First-principles data

ordered Sc0.25Ga0.25Al0.5N (#111)
functional: WC
electron effective mass: 0.31 electron masses

ordered BeSe0.5Te0.5 (#122)
functional: DFT-LDA
remark: doubtful
electron effective mass: 0.32 electron masses

CaBeZn2O4 (#121)
functional: MS0
electron effective mass: 0.31 electron masses

Sr2AlNbO6 (#123)
functional: DFT-LDA
electron effective mass: 0.39 electron masses

BeAg2SnSe4 (I-4)
functional: DFT (PBEsol)
electron effective mass: 0.06 electron masses

MgCd2Sn2Te5 (#119)
functional: AM05
remark: doubtful: the gap is so narrow that the bands may be inverted
electron effective mass: 1.51 electron masses

KAgZrF6 (#149)
functional: DFT (r2SCAN)
electron effective mass: 0.74 electron masses

ordered Sc0.2Al0.8N (#119)
functional: DFT (r2SCAN)
electron effective mass: 0.50 electron masses